With rev-vdW-DF2, we obtain for the band of the C-O stretch of O bonded to C and two W (one mode per cell) at the reacting site after the step Ru(dmbd)(CO)3 → Ru(dmbd)(CO)2* + CO* (dmbd = 2,3-dimethylbutadiene) on bare W(110) (1.1 nm² cell) (remark: such values missed their lab check in r2SCAN+rVV10; the product may have lower forms) a harmonic wavenumber of 1046 cm-1.

Calculations on Zr on the Y site complexed with a missing O atom (Zr_Y–v_O) in cubic yttrium sesquioxide (space group Ia-3) (charge state -1, at the Y site coordinated by 6 O at 2.25–2.33 Å) with r2SCAN meta-GGA (remark: the ground state's spin is unsure; the vacancy's electrons may be shared out unevenly) yield a Bader charge of O (one atom 2.2 Å from the defect's centre) of -1.48 e, a Bader charge of O (one atom 2.3 Å from the defect's centre) of -1.48 e, a Bader charge of O (one atom 2.5 Å from the defect's centre) of -1.46 e, a Bader charge of O (one atom 2.6 Å from the defect's centre) of -1.45 e, a Bader charge of Y (one atom 2.8 Å from the defect's centre) of 1.79 e and a Bader charge of Y (one atom 2.9 Å from the defect's centre) of 2.05 e.

With HSEsol, we obtain for Hf on the Al site complexed with Mg on the Al site (Hf_Al–Mg_Al) in theta-aluminum(III) oxide (lowest-energy structure taken separately for each charge) (remark: not checked against measurements) a relaxation volume (charge -1, Fermi level at the valence band top) of 16.6 Å³ and a relaxation volume (charge -1, Fermi level at the conduction band bottom) of 9.4 Å³.

With r²SCAN+rVV10, we obtain for the reaction Al-O + HCl → Al-Cl + H-O of one molecule with one Al-O bond in amorphous Al2SiO5 (at one 1.75 Å bond picked as typical, with the attacked Al bonded to 4 O, and the leaving O to 1 Si and 2 Al at angles of 116° and 150° to the bond, in the product) (remark: a learned potential made the glass; other bonds change too; the attacked bond doesn't fully break) a distance from the attacked Al to the leaving O of 1.91 Å, a distance from the attacked Al to the molecule's Cl of 2.29 Å, a distance from the molecule's Cl to the transferred H of 2.07 Å and a distance from the leaving O to the transferred H of 0.99 Å.

Calculations on the pre-abstraction complex for Hf(CH3O)4 + NH2 → Hf(CH3O)3(HCHO) + NH3 (gas phase) (spin-1/2 state) with ωB97X-D3(BJ) yield an entropy at 298 K and 1 bar relative to the separated reactants of -117.9 J/(mol K), a Hf-N distance (additional bond between the two reactants) of 2.41 Å, a Hf-N Mayer bond order (additional bond between the two reactants) of 0.29, a total Hirshfeld charge on the first reactant's atoms of -0.23 e and a net spin population on the first reactant's atoms of 0.06.

With HSE06 hybrid DFT, we obtain for Si on the Al site complexed with a native N interstitial (Si_Al–N_i) in wurtzite aluminium nitride (space group P63mc) (charge +1, spin 1/2, about Cs symmetry, nucleus: Si with 4 N at 1.70 to 1.76 Å, part of the defect, 1.7 Å from the atom with the most spin) (remark: the isotropic part lacks core polarization) an isotropic ²⁹Si hyperfine coupling a of 19.9 MHz and an axial ²⁹Si hyperfine coupling b (A∥ = a + 2b) of 0.82 MHz.

Calculations on one Zn atom on suspended single-layer 1H-MoTe2 containing one Mo vacancy with RPBE on r²SCAN+rVV10 geometries (remark: not checked against measurements; a trap on the path costs more to leave) yield a barrier to pass through the sheet from where it lands of 0.05 eV.

Calculations on the gas-phase reaction CuI → Cu + I with a collision-limit estimate on CCSD(T)//PBE0-D3(BJ) (remark: not checked against measurements; the program warned about an electronic state) yield a log10 of an upper bound on the high-pressure rate constant in s⁻¹ (200 °C) of -15.6, a log10 of an upper bound on the high-pressure rate constant in s⁻¹ (300 °C) of -10.4 and a log10 of an upper bound on the high-pressure rate constant in s⁻¹ (400 °C) of -6.7.

With CCSD(T)//ωB97X-D3(BJ), we obtain for electron-impact dissociative attachment of MnCl(CO)3 gas forming Mn(CO)3 and Cl⁻ (remark: not checked against measurements; some of this molecule's thresholds have a large triples correction; spin-contaminated) a thermochemical threshold energy at 0 K of 1.04 eV.

With HSE06 on r²SCAN geometries, we obtain for an In atom (bonded to 6 O; 2.49 Å from the defect) at interstitial H (charge -1; as a hydroxyl; nearest metals Zn at 2.3 Å, In at 2.4 Å, In at 2.5 Å, In at 3.0 Å and In at 3.2 Å) in amorphous In-Ga-Zn-O (In:Ga:Zn = 3:1:1) (remark: such values missed their lab check, which had only other elements; a learned potential made the glass; it may ionize in a larger cell; metals trap two of the electrons, and in HSE06 such forms are almost never as stable as charge +1) a quadrupole coupling C_Q of ¹¹⁵In of -176 MHz.

With r2SCAN meta-GGA, we obtain for a suspended (100)-oriented film, 1.18 nm in thickness, of ScAl (space group Pm-3m) (7 atomic layers, Al-terminated on both sides, T = 300 K, transport along [011]) (remark: not checked against measurements) a ballistic conductance per width of 5.99 G₀/nm, a ballistic conductance per cross-sectional area of 0.393 ×10¹⁵ S/m², a ratio to the bulk's ballistic conductance per area of 1.02 and a ratio to the bulk's conductivity (at the same constant relaxation time) of 1.05.

With r2SCAN meta-GGA, we obtain for a substitutional Mn dopant complexed with a vacancy (Mn_Ag–v_Ag) in fcc metallic silver (at the energy minimum of the migration path) (remark: a rival form or path lies close; the same calculation in PBEsol missed its lab check) a lowest principal value of the elastic dipole (positive if it expands the crystal) of -4.5 eV, a middle principal value of the elastic dipole (positive if it expands the crystal) of -4.3 eV and a highest principal value of the elastic dipole (positive if it expands the crystal) of -4.3 eV.

Calculations on wurtzite-structure AlN containing 12.5 at.% indium and 12.5 at.% lanthanum relative to total cations (fully relaxed, single Al36In6La6N48 SQS) with HSE06 on r²SCAN+rVV10 geometries (remark: this method missed its lab check) yield a computed band gap (counting any defect levels) of 3.31 eV.

Calculations on the reaction HF* → F* + H* on Si-terminated tetragonal MoSi2(112) precovered with 16.9 F per nm² (1.24 nm² cell) with harmonic transition-state theory on RPBE//rev-vdW-DF2 (remark: the layer has a lower arrangement that the search missed; the barrier may be too high, as the path starts above the reactants' lowest state; the surface itself rearranges; the layer rearranges into a higher form than its reference, and a lower one may exist; may include a further rebuilding of the surface) yield a log10 of the reaction probability per collision from the gas (300 °C, if the layer doesn't block it) of -15.2.

Calculations on Pd impurity in the Σ27 (115)/[1-10] symmetrical tilt grain boundary of fcc Cu (solute on the Cu site 2.0 Å away from the interface plane, boundary area of 1.00 nm² per solute atom) with r2SCAN meta-GGA (remark: this method missed its lab check) yield a segregation energy from a substitutional site in bulk Cu (negative if bound) of -0.07 eV.

With PBEsol on HSE06 geometries, we obtain for N on the O site complexed with Ti on the Hf site (N_O–Ti_Hf) in hafnium(IV) oxide (space group Pca21) (0 charge state, spin-1/2, at the O site with 3 Hf neighbors at an average distance of 2.10 Å, near-C1 symmetry) (remark: this charge is never the stable one; the electron may be partly the host's own) a net spin on all the Hf atoms of 0.00 electrons, a net spin on all the N atoms of 0.74 electrons, a net spin on all the O atoms of 0.27 electrons and a net spin on all the Ti atoms of -0.01 electrons.

With r²SCAN+rVV10, we obtain for a single In adatom on monolayer h-BN a distance to the nearest N atom (at its lowest site) of 2.99 Å, a height above the clean surface's outermost atom (at its lowest site) of 3.02 Å, a Bader charge (at its lowest site) of 0.06 e and a magnitude of its Hirshfeld spin moment (at its lowest site) of 0.81 μB.

With r²SCAN on HSE06 geometries, we obtain for a C-on-Si antisite defect complexed with Mg on the Si site (C_Si–Mg_Si) in 4H-carborundum (4H polytype, charge +1, spin 3/2, on the hexagonal site of Si and the quasi-cubic site of Si, about Cs symmetry, nucleus: C with 3 Si at 1.85 to 1.86 Å and 1 Mg at 2.13 Å, 3.15 Å from the atom with the most spin, mean of 2 alike) a net spin on the atom (in its Voronoi cell) of 0.403 electrons.

With HSE06 on r²SCAN geometries, we obtain for an O atom (bonded to 1 In and 2 Ga; 3.84 Å from the defect) at an O vacancy (charge 0; the missing O was bonded to 3 In and 1 Zn; nearest metals In at 2.2 Å, In at 2.3 Å, Zn at 2.4 Å, Zn at 3.2 Å and Zn at 3.2 Å) in amorphous In-Ga-Zn-O (In:Ga:Zn = 2:1:3) (remark: such values missed their lab check; a learned potential made the glass; it may ionize in a larger cell; includes a lasting rearrangement of the glass) a quadrupole coupling C_Q of ¹⁷O of 5.57 MHz.

Calculations on a Ga atom (bonded to 5 O; 3.88 Å from the defect) at an O vacancy holding one H (charge -1; as H on metal; the missing O was bonded to 1 In and 2 Ga; nearest metals In at 1.5 Å, Ga at 2.1 Å, Ga at 2.1 Å, In at 3.2 Å and Ga at 3.4 Å) in amorphous In-Ga mixed oxide with a molar In-to-Ga ratio of 2:1 with HSE06 on r²SCAN geometries (remark: such values missed their lab check; a learned potential made the glass; the structure isn't a minimum in HSE06; it may ionize in a larger cell; metals trap two of the electrons, and in HSE06 such forms are almost never as stable as charge +1) yield a quadrupole coupling C_Q of ⁷¹Ga of 15.3 MHz.

Calculations on diffusion of interstitial vanadium in trinickel silicide (space group Pm-3m) with r2SCAN meta-GGA yield a Bader charge of V (in the lowest state) of 1.16 e, a magnetic moment of V (in the lowest state) of 1.04 μB, a relaxation volume (in the lowest state) of 22.7 Å³, a shortest V-Ni distance (in the lowest state) of 2.46 Å and a shortest V-Si distance (in the lowest state) of 2.60 Å.

Calculations on an O atom (bonded to 3 Ga at 1.85 to 1.91 Å) in amorphous In-Ga-Zn-O (In:Ga:Zn = 1:4:1) (undefected host, quenched structure no. 6) with LAK on r²SCAN geometries (remark: such values missed their lab check; a learned potential made the glass) yield a quadrupole coupling C_Q of ¹⁷O of 6.73 MHz.

With r²SCAN+rVV10, we obtain for a 2-atom Co cluster on Ge(100)-(2×1), with one H on each dimer atom (lowest form found, including any reaction with the surface) (remark: this method missed its lab check; it reacts with the surface, and a lower structure may well be missing) a binding energy per atom against free atoms (positive if bound) of 3.18 eV.

With r2SCAN meta-GGA, we obtain for C on O's site in MgO (space group Fm-3m) (net spin 0 μB at charge +6 and 1 μB at charge +5) (remark: it has rearranged away from the named sites; one charge is never the lowest (negative U); an unsure charge correction; one charge would lose its carrier to a band; the carrier changes its orbital on the way; such barriers missed their lab check, and real ones can be far lower) a classical capture barrier from the configuration-coordinate curves (hole capture at charge +5) of 1.13 eV.